Within r²SCAN, $\mathrm{Re_{Si}}$ in titanium carbosilicide (Ti$_{3}$SiC$_{2}$) (P6$_{3}$/mmc, no. 194) (remark: not checked against measurements) is found to have a dissolution energy of Re with elemental bulk Re and Si as reference states of 1.41 eV. the aqueous cleavage of the Ga-O bond of Ga(OH)2(H2O)-OSi(OH)3 (a cluster model of a silicate of Ga) by HF (3 further explicit waters, etchant at 1 mol/L, a path on which the metal first binds the new group) was studied in PBE0-D3(BJ)/SMD//B3LYP-D4 (remark: this method missed its lab check; includes the metal's uptake of water; the metal may hold too few waters; forms with a further bridge, which can be much lower, were left out), where its complexation free energy at 25 °C (reactant complex minus separated reactants) equals -19.1 kJ mol⁻¹, its free energy of the Ga–F bond-forming transition state TS1 relative to the isolated reactants at 25 °C equals 9.6 kJ mol⁻¹, its ΔG(INT1) at 25 °C relative to separated reactants (scissile bond intact, incoming non-water ligand coordinated to the metal) equals -35.5 kJ mol⁻¹, its ΔG‡(TS2, H transfer) measured from the separated reactants at 25 °C equals -4.0 kJ mol⁻¹, its ΔG of the second intermediate vs. separated reactants (bond intact, new ligand other than H2O on the metal, 25 °C) equals -12.8 kJ mol⁻¹ and its G(TS3, Ga-O breaking) − ΣG(isolated reactants) at 25 °C equals 0.9 kJ mol⁻¹. Within r2SCAN+rVV10//rev-vdW-DF2, the reaction 4 Ru(Me-amd)2(CO)2(g) + 3 SiCl4(g) + 10 H2(g) → Ru4Si3(s) + 8 CH3NCCH2(g) + 4 C2H4(g) + 8 CO(g) + 12 HCl(g) + 8 NH3(g) (Me-amd: N,N'-dimethylacetamidinate) (remark: this method missed its lab check, putting depositions too far uphill) is found to have a reaction energy (electronic) of 26.38 eV, a reaction Gibbs energy at 200 °C with all gaseous species at partial pressures of 1 bar of 7.69 eV, a reaction Gibbs energy at 300 °C with all gaseous species at partial pressures of 1 bar of 4.01 eV and a reaction Gibbs energy at 400 °C with all gaseous species at partial pressures of 1 bar of 0.37 eV. Within DFT-LDA, Ca-Nb co-doped wurtzite GaN with 8.33% Ca and 4.17% Nb on the cation sites (stress-free, one quasi-random Ga42Ca4Nb2N48 cell) (remark: not checked against measurements) is found to have a thickness-extensional coupling factor squared, k_t² of 3.3 %. The reaction O-Sb(NMe2)2* + H2O + H2O → O-Sb(NMe2)(OH)* + HNMe2 + H2O (co-reactant's ligand exchange; following O-H* + Sb(NMe2)3 → O-Sb(NMe2)2* + HNMe2; the grafted Sb is bonded to one O of the surface) on silanol-terminated SiO$_{2}$(101) in the α-cristobalite structure, α$_{OH}$ = 4.9 OH/nm² (single silanols only) (1.63 nm² cell) was studied in r2SCAN+rVV10 (remark: this method missed its lab check on barriers), where its energy barrier measured from the adsorbed state equals 0.43 eV, its ΔE$_{TS}$ with reactants at infinite separation as reference equals -0.75 eV, its activation energy of the reverse reaction starting from the adsorbed products equals 0.41 eV and its max(E$_{j}$ − E$_{i}$) over all states i and later states j of the reaction path, including the desorbed state equals 1.00 eV. Within DD-PBE0 on HSE06 geometries, N on O's site next to Zn on Sn's site in rutile SnO2 (P42/mnm) (charge 0, spin 1/2, about C1 symmetry, nucleus: Sn with 5 O at 2.02 to 2.11 Å and 1 N at 2.16 Å, 2.16 Å from the atom with the most spin) (remark: the isotropic part lacks core polarization) is found to have an isotropic ¹¹⁹Sn hyperfine coupling constant A$_{iso}$ of 299 MHz and an A$_{dip}$(¹¹⁹Sn) (A∥ = A$_{iso}$ + 2A_dip) of 9.29 MHz. The $\mathrm{Al_{Hf}}$–$\mathrm{Sc_{Hf}}$ complex in ferroelectric orthorhombic hafnium(IV) oxide (charge -1, spin 1/2, about C1 symmetry, nucleus: Hf with 7 O at 2.03 to 2.29 Å, 2.29 Å from the atom with the most spin) was studied in r2SCAN on HSE06 geometries (remark: this charge is never the stable one; the electron may be partly the host's own), where its net spin within the atom's Voronoi cell equals -0.007 electrons. Within r2SCAN+rVV10, the reaction Hf(PEt3)* + PEt3(g) → Hf(PEt3)2* at a top Hf atom (originally bonded to 6 F; already out on the surface, 6.3 Å from its lattice site) on fluorinated monoclinic HfO$_{2}$($\bar{1}$11) surface at a F coverage of 18.3 nm⁻² (in a rebuilt form of the surface, 1.31 nm² cell) (remark: not checked against measurements; crowded by its periodic images; the surface has many rebuilt forms, and lower ones may exist; the surface is metastable, as it has a lower form) is found to have a reaction energy of ligand uptake of -1.59 eV.